Hf5ZrB3N2 (P1) was studied in MS-B86bl (remark: doubtful: it includes the strain energy of another functional's geometry), where its energy relative to the composition-weighted average of Zr6B3N2 and Hf6B3N2 in their C2/m forms equals 0.647 meV atom⁻¹.